Within HSE06 hybrid DFT, interstitial Mg in GeAsSe (Pnna) (remark: this charge state isn't settled) is found to have a nearest-neighbour distance d_NN of Mg (neighbour: Se), charge +2 of 2.57 angstrom, a nearest-neighbour distance d_NN of Mg (neighbour: Se), charge 0 of 2.57 angstrom and a nearest-neighbour distance d_NN of Mg (neighbour: Se), charge -2 of 2.58 angstrom.
Mg substituting for Ge (Mg_Ge) in orthorhombic GeSe was studied in HSE06 hybrid DFT, where its nearest-neighbour distance d_NN of Mg (neighbour: Se), charge 0 equals 2.58 angstrom and its Δr(Mg) from the lattice site, q = 0 equals 0.47 angstrom.